Compound & Space group & System & Functional & Remark & Total calcium spin population [electrons] & Total indium spin population [electrons] & Total oxygen spin population [electrons] \\
\hline
bixbyite In$_{2}$O$_{3}$ & Ia$\bar{3}$ & Ca$_\text{In}$ center, charge +1, spin 1, on the In site with 6 O at a mean 2.18 Å, about Ci symmetry & HSE06 & a lower, rearranged state exists & -0.01 & -0.06 & 2.07 \\